## rhombohedral ordered InSe0.75S0.25 in R3m, at 4 GPa
PBE+D3(BJ) results
effective mass of electrons: 0.08 m₀